## SrNbO3 (space group Imma)
PBEsol results
calculated bandgap energy: 0.00 eV